According to r2SCAN+D4, TaNbO5 (Cc) has a density of 7.04 g/cm³ and an energy above competing phases of 0 meV/atom.

According to r2SCAN+rVV10, Ba2ZrSe4 (I4/mmm) has a density of 5.18 g/cm³ and a cohesive energy of 5.08 eV/atom.

At the r²SCAN level, YGaS2 (R3m) shows a density of 3.76 g/cm³, an energy above competing phases of 203 meV/atom and a cohesive energy of 4.71 eV/atom.

According to r²SCAN, monoclinic LiBO2 has a density of 2.24 g/cm³, an energy above competing phases of 16 meV/atom and a cohesive energy of 5.91 eV/atom. In experiments on it, the density is 2.18 g/cm³.

At the rev-vdW-DF2 level, ordered Hf0.5Ti0.5F4 (Cmmm) shows a density of 4.87 g/cm³ and an energy above competing phases of 85 meV/atom.

According to r²SCAN, PON (P3_2) has a density of 3.02 g/cm³, an energy above competing phases of 27 meV/atom and a cohesive energy of 4.93 eV/atom.

According to r²SCAN, RhPb4 (I422) has a density of 11.69 g/cm³, an energy above competing phases of 91 meV/atom, a cohesive energy of 3.35 eV/atom and a states at Fermi level of 0.58 per eV per atom.

According to r²SCAN, 2H-WSe2 has a density of 8.69 g/cm³, an energy above competing phases of -613 meV/atom and a cohesive energy of 4.95 eV/atom. Experimentally, it has a density of 9 g/cm³ (hexagonal) and a cohesive energy of 5.13 eV per atom (heats of formation).

According to r2SCAN+rVV10, CaCuSbF (P4/nmm) has a density of 5.52 g/cm³, an energy above competing phases of 45 meV/atom, a cohesive energy of 4.36 eV/atom and a states at Fermi level of 0.19 per eV per atom.

According to r2SCAN+rVV10, orthorhombic antiperovskite Ca3SiO (Pnma) has a density of 2.65 g/cm³ and a cohesive energy of 4.54 eV/atom.

According to r²SCAN, SrTl3 (P6_3/mmc) has a density of 9.61 g/cm³, an energy above competing phases of 18 meV/atom, a cohesive energy of 2.33 eV/atom and a states at Fermi level of 0.61 per eV per atom.

At the r2SCAN+rVV10 level, Fe3Rh2Ge (P-3m1) shows a density of 9.59 g/cm³, an energy above competing phases of 16 meV/atom, a cohesive energy of 5.36 eV/atom and a states at Fermi level of 0.33 per eV per atom.

At the r²SCAN level, Ca3H(BH4)2As (C2) (no spin) shows a density of 1.94 g/cm³ and a cohesive energy of 3.42 eV/atom.

At the r2SCAN+rVV10 level, KSbBr2Cl2 (P2/c) shows a density of 3.44 g/cm³ and a cohesive energy of 2.86 eV/atom.

At the r2SCAN+rVV10 level, Rb3Au3Sb2 (R-3m) shows a density of 7.02 g/cm³, an energy above competing phases of -35 meV/atom and a cohesive energy of 2.95 eV/atom.

According to r²SCAN, MoCrC2 (P-6m2) has a density of 7.65 g/cm³, an energy above competing phases of 106 meV/atom, a cohesive energy of 6.06 eV/atom and a states at Fermi level of 0.26 per eV per atom.

At the r2SCAN+rVV10 level, CaPb2TeO6 (P2_1/c) shows a density of 7.96 g/cm³, an energy above competing phases of 7 meV/atom and a cohesive energy of 4.59 eV/atom. When CaPb2TeO6 (monoclinic) is measured, the density is 7.888 g/cm³ (X-ray density).

According to LDA, InPb2Sn2 (I4/mmm) has a density of 9.43 g/cm³ and a states at Fermi level of 0.50 per eV per atom.

According to r2SCAN+rVV10, Sr3SnN (Pm-3m) has a density of 4.64 g/cm³, an energy above competing phases of 10 meV/atom, a cohesive energy of 3.64 eV/atom and a states at Fermi level of 0.76 per eV per atom.

According to PBEsol, KSnCl3 (R3c) has a density of 2.77 g/cm³.

At the r²SCAN level, NaAu4Ga4 (I422) shows a density of 9.68 g/cm³, an energy above competing phases of -19 meV/atom, a cohesive energy of 3.21 eV/atom and a states at Fermi level of 0.16 per eV per atom.

According to r²SCAN, CaTi(BO3)2 (R-3) has a density of 3.27 g/cm³, an energy above competing phases of 7 meV/atom and a cohesive energy of 6.66 eV/atom.

According to r²SCAN, BaMgSn (P4/nmm) has a density of 4.67 g/cm³, a cohesive energy of 3.03 eV/atom and a states at Fermi level of 0.09 per eV per atom.

According to r2SCAN+rVV10, Rb2MgCl4 (I4/mmm) has a density of 2.84 g/cm³, an energy above competing phases of -3 meV/atom and a cohesive energy of 3.56 eV/atom.